Bi3Te2S in P-3m1, B substituting for S, 1 in 6 | r2SCAN+rVV10 | unit cell dimension a: 4.307 angstrom | unit-cell edge length c: 23.64 angstrom | mean distance between the dopant and its 3 nearest neighbours: 2.486 angstrom | volume change per atom: -1.350 %
ordered InP₀.₅Sb₀.₅ in P2₁/m | HSE06 | calculated electronic band gap: 0.00 eV
RbYbO₂ in R3̄m, S dopant on an O site (S_O), 1 in 14 | HSE06 (remark: doubtful: it includes the strain energy of another functional's geometry) | substitutional energy: 2.16 eV
CdHg₂S₂Se in C2, Cl dopant on a Se site (Cl_Se), 1 in 4 | r2SCAN+D3(BJ) | unit cell dimension a: 6.952 angstrom | cell parameter along the b axis: 4.156 angstrom | unit-cell edge length c: 9.801 angstrom | mean distance between the dopant and its 2 nearest neighbours: 2.678 angstrom | volume change per atom: -2.899 %
W₂Sn₂Te₅S₃ in P1 | HSE06 | N(E) within ~0.4 eV of EF: 0.335 states/eV per atom
Ru₂CoNi₂Al₅ in P4/mmm | r2SCAN (remark: doubtful) | N(E) within ~0.2 eV of EF: 0.388 states/eV per atom
AuCuSeS3 in P21/m | PET-MAD-S 1.6 (machine-learned potential) (remark: without LO-TO splitting) | highest optical phonon frequency at Γ: 432 cm-1
Sc₂S₃(010) surface in C2/c, 21.7 Å film | WC | electron affinity χ: 4.48 eV